Computed values

Ni2Ga3 (P-3m1) by r2SCAN meta-GGA => K0 144 GPa
tetragonal HfTa8 (I4/mmm) by r2SCAN meta-GGA => magnetic moment 0.00 Bohr magnetons per atom
trigonal GeAsSe (P-3m1) by HSE06 hybrid DFT => calculated bandgap energy 0.00 eV
hexagonal Sm2OSF2 (P6_3/m) by r2SCAN meta-GGA (remark: 4f moments left out) => magnetic moment 0.00 Bohr magnetons per atom
cubic Ta2MoTc (Fm-3m) by DFT (PBE) => mean atomic volume 16.5 A^3/atom
tetragonal TlNbO3 (P4mm) by vdW-DF-cx => mean atomic volume 13.7 A^3/atom
orthorhombic NaSrBiF6 (Imm2) by r2SCAN meta-GGA => formation enthalpy -3.24 eV per atom
Na2Sb4O7 (C2/c) by r2SCAN, averaged at 300 K => mean hole effective mass mh* 2.10 mₑ
hexagonal AgTaS2 (P6_3/mmc) by r2SCAN+rVV10 => magnetic moment 0.00 Bohr magnetons per atom
orthorhombic Na2VO2N (Cmc2_1) by HSE06 hybrid DFT => calculated lowest direct bandgap 3.61 eV
orthorhombic Ga(NH2)F2 (Cmc2_1) by r2SCAN+rVV10 => mean atomic volume 9.8 A^3/atom
orthorhombic TaNbSn (Pnma) by r2SCAN meta-GGA => theoretical density 11.45 g/cm³, energy above the convex hull of competing phases 48 meV/atom, crystal binding energy relative to isolated atoms 5.94 eV per atom, total DOS at the Fermi energy 0.46 per eV per atom
trigonal TaRh2B2 (P3_1) by r2SCAN meta-GGA => spin polarization P of the electric current (P < 0 for minority spin) 0.0 %, smallest unscreened plasma frequency for any polarisation direction 1.66 eV, max. eigenvalue of the ωp tensor 1.89 eV, resistivity–mean free path product 33.4 10⁻¹⁶ Ω m², ρλ along the best axis 29.5 10⁻¹⁶ Ω m², ρλ figure of merit along the least favorable axis 35.7 10⁻¹⁶ Ω m²
rhombohedral Zr7N (R-3) by DFT (PBEsol) => spin polarization P of the electric current (P < 0 for minority spin) 0.0 %
Cs2TeO3 (P-3) by r2SCAN meta-GGA => mean atomic volume 26.6 A^3/atom
orthorhombic RbAcZr2O6 (Pmn2_1) by HSE06 hybrid DFT => calculated lowest direct bandgap 4.97 eV
TlSr2F2 (I4/mmm) by r2SCAN+rVV10 => mean atomic volume 23.6 A^3/atom
TiCuSi (Pnma) by r2SCAN+rVV10 => mean absorption cross section per unit volume of a small sphere in water at wavelengths from 700 to 1350 nm 4.6 μm² per μm³, mean absorption cross section per unit volume of a small sphere in water at wavelengths from 400 to 700 nm 14.4 μm² per μm³
hexagonal Mg6Ga2Ge (P-62m) by r2SCAN meta-GGA => theoretical density 3.27 g/cm³, energy above the convex hull of competing phases 52 meV/atom, crystal binding energy relative to isolated atoms 2.37 eV per atom, total DOS at the Fermi energy 0.31 per eV per atom
orthorhombic Cs2Pb2ClF5 (Imm2) by r2SCAN+rVV10 => magnetic moment 0.00 Bohr magnetons per atom
Mg3W2TeO12 (P2/c) by r2SCAN meta-GGA => theoretical density 6.39 g/cm³, energy above the convex hull of competing phases -8 meV/atom, crystal binding energy relative to isolated atoms 5.56 eV per atom
hexagonal BaIr2In6Ga3 (P6/mmm) by DFT (PBEsol) => ρ(300 K) 27.1 μΩ·cm
monoclinic Rb2ZrO3 (C2/m) by r2SCAN meta-GGA => formation enthalpy -2.57 eV per atom
Bi2Pd2O7 (Fd-3m) by r2SCAN meta-GGA => magnetic moment 0.00 Bohr magnetons per atom
rhombohedral KIO3 (R3m) by r2SCAN, of the electrons alone, at long wavelengths => refractive index 1.847, linear birefringence 0.137; vs observed: KIO3 (triclinic, P1): refractive index 1.8343 (single crystal, at 589 nm, greatest principal value, 298 K)
tetragonal ZrSiTe (P4/nmm) by optB88-vdW => theoretical density 6.04 g/cm³, total DOS at the Fermi energy 0.23 per eV per atom; vs observed: density 6.309 g/cm³ (tetragonal, X-ray density from lattice parameters)
tetragonal CsHfIO6 (P4_122) by r2SCAN+rVV10 => magnetic moment 0.00 Bohr magnetons per atom
monoclinic TlI3 (C2/m) by r2SCAN+rVV10 => theoretical density 5.83 g/cm³, energy above the convex hull of competing phases 36 meV/atom, crystal binding energy relative to isolated atoms 2.03 eV per atom
SrB2S4 (Cc) by r2SCAN meta-GGA => theoretical density 2.53 g/cm³, energy above the convex hull of competing phases 12 meV/atom, crystal binding energy relative to isolated atoms 4.80 eV per atom
rhombohedral SrSn2As2 (R-3m) by HSE06 hybrid DFT => formation enthalpy -0.58 eV per atom
hexagonal CaPdCd (P-62m) by phonons alone in PBEsol, at 300 K => electronic mean free path ℓ at room temperature 17.0 nm
La4Sb3 (I-43d) by a learned potential, quasi-harmonic to first order, on a structure that the potential relaxed and DFT didn't => linear thermal expansion coefficient αc at room temperature calculated with a machine learning interatomic potential 10.8 ppm/°C